Calculations on the magnesium cadmium zinc oxide MgCdZn$_6$O$_8$ [Cm, #8] with LAK (remark: doubtful: it includes the strain energy of another functional's geometry) yield a mixing energy relative to CdZn$_3$O$_4$ and MgZn$_3$O$_4$ in the Cm structure of 6.490 meV/atom.